Simulation summary

With r2SCAN meta-GGA, we obtain for magnesium orthotellurate (Mg3TeO6) in R-3, No. 148 a net magnetic moment μ of 0.0 μB/atom.
With r2SCAN meta-GGA, we obtain for CeBiHf6Si8O32 in I-4 (remark: the magnetic order is undecided) a net magnetic moment μ of 0.0 μB/atom.
With r2SCAN meta-GGA, we obtain for Cs3P7 in P41 a net magnetic moment μ of 0.0 μB/atom.
With vdW-DF-cx, we obtain for TaS2 in P-62c a net magnetic moment μ of 0.0 μB/atom.
With r2SCAN+U, we obtain for Ca4Ce4Al4Ge3SiO24 in R3 (remark: the magnetic order is undecided) a net magnetic moment μ of 0.1 μB/atom.
Calculations on KV3O8 in P21/m with r2SCAN+rVV10 yield a net magnetic moment μ of 0.0 μB/atom.
Calculations on TaAuN2 in P42/mcm, No. 132 with r2SCAN meta-GGA yield a net magnetic moment μ of 0.0 μB/atom.
Calculations on Pt3Te8 in R-3, No. 148 with r2SCAN meta-GGA yield a net magnetic moment μ of 0.0 μB/atom.